Calculated properties

interstitial O in amorphous InGaZnO4 (at a site where it rests at charge 0 as a peroxide ion, with O bonded to Ga at 1.88 Å, Zn at 2.07 Å, and O bonded to Zn at 2.00 Å, Zn at 2.22 Å, Fermi level at the conduction band minimum, against ½O2) was studied in r²SCAN (remark: a learned potential made the glass; not checked against measurements, and a related check on crystals missed; a single hole may be bound too weakly; one site in one model), where its formation energy in charge state -1 equals 0.29 eV. the aqueous cleavage of the Si-Si bond of SiH(OSiH3)(SiH3)-SiH3 (a cluster model of silicon's native oxide) by HF (3 further explicit waters, etchant at 1 mol/L, associative path) was studied in B3LYP-D4/C-PCM (remark: this method missed its lab check), where its increase in Gibbs energy at 25 °C across the pair of points setting the barrier in ωB97M-V equals 105.1 kJ mol⁻¹.